formula & case & theory & remark & adsorption energy (negative if bound) [eV] \\
\hline
Hf(OtBu)4 adsorbed on hydroxylated monoclinic HfO2(-111), with 2.3 terminal OH and 2.3 bridging OH per nm² & coverage 0.57 per nm², intact & r2SCAN+rVV10 & not checked against measurements & -3.16 \\
SiH$_{4}$ adsorbed on the clean α-Al$_{2}$O$_{3}$(0001) surface & coverage 0.73 per nm², intact & r2SCAN+rVV10 & not checked against measurements; at best metastable, as a reacted form is lower in r2SCAN+rVV10 & -0.54 \\
hydroxylated anatase TiO$_{2}$(001) (4.7 terminal OH per nm²) with adsorbed BH$_{3}$ & coverage 0.78 per nm², intact & HSE06-D3//r2SCAN+rVV10 & not checked against measurements; the real surface's reconstruction is left out; counts from the monomer, though the vapour can be largely dimers; at best metastable, as a reacted form is lower in r2SCAN+rVV10 & -1.34 \\
aniline adsorbed on amorphous SiO2 with 4.1 F per nm² & coverage 0.69 per nm², intact & HSE06-D3//r2SCAN+rVV10 & not checked against measurements; one small patch, and a learned potential made the glass; the surface is metastable, as it has a lower form & -0.78 \\
SiH2(NHtBu)2 adsorbed on bare CoSi2(111), ending in a Si-Co-Si trilayer & coverage 0.91 per nm², intact & vdW-DF2 & not checked against measurements; at best metastable, as a reacted form is lower in r2SCAN+rVV10 & -0.71 \\
adsorbed PH$_{3}$ on Si(111):CH$_{3}$ with every surface Si site bearing one CH$_{3}$ & coverage 0.87 per nm², intact & HSE06-D3//r2SCAN+rVV10 & not checked against measurements & -0.17 \\
NO adsorbed at the a-Si$_{3}$N$_{4}$ surface with 4.3 nm⁻² NH$_{2}$ and 4.3 nm⁻² NH & coverage 0.86 per nm², intact & ωB97M-V//r2SCAN+rVV10 & not checked against measurements; one small patch, and a learned potential made the glass; the surface is metastable, as it has a lower form & -0.18 \\
C$_{2}$H$_{2}$ on Ru(0001) precovered with 0.25 ML O in hcp sites, (2×2) cell & coverage 0.99 per nm², intact & rev-vdW-DF2 & not checked against measurements & -2.62 \\
EtCOOH adsorbed on bare β-Mo2N(001) & coverage 0.69 per nm², intact & r2SCAN+rVV10 & this method missed its lab check; the surface is metastable, as it has a lower form & -1.96 \\
H$_{2}$S(ads) on diamond(111) with one C–H bond per topmost C atom & coverage 1.14 per nm², intact & RPBE-D3//r2SCAN+rVV10 & not checked against measurements & -0.15 \\
acetylacetone (enol) adsorbed on bare GaN(10-10) & coverage 1.01 per nm², intact & r2SCAN+rVV10 & not checked against measurements; at best metastable, as a reacted form is lower in r2SCAN+rVV10 & -2.54 \\
AlCl₃ on Co(0001) with every fcc hollow filled by H & undissociated, 1.19 molecules/nm² & vdW-DF2 & not checked against measurements; counts from the monomer, though the vapour can be largely dimers & -0.43 \\